DFT results

RPBE gives diffusion of the Ta vacancy along the (10-12) twin boundary in WC-type TaN (remark: not checked against measurements; the defect probably lies lower away from the boundary) a segregation energy from the same defect in bulk TaN (negative if bound) of -0.46 eV.